Calculations on cubic MoSi (P2_13) with r²SCAN yield a mean Bader charge (Mo) of 0.29 e and a mean Bader charge (Si) of -0.29 e.
Calculations on tetragonal AmBa2S6 (P4_2/nmc) with r2SCAN+rVV10 yield a mean Bader charge (Ba) of 1.50 e, a mean Bader charge (Am) of 1.80 e and a mean Bader charge (S) of -0.80 e.
Calculations on Ba3SrZn8 (P3m1) with r²SCAN yield a mean Bader charge (Ba) of 1.02 e, a mean Bader charge (Sr) of 1.26 e and a mean Bader charge (Zn) of -0.54 e.
With r2SCAN+rVV10, we obtain for monoclinic C17H14BFN2O2 (P2_1) a mean Bader charge (C) of 0.12 e, a mean Bader charge (H) of 0.13 e, a mean Bader charge (B) of 2.35 e, a mean Bader charge (O) of -1.34 e, a mean Bader charge (N) of -1.34 e and a mean Bader charge (F) of -0.85 e.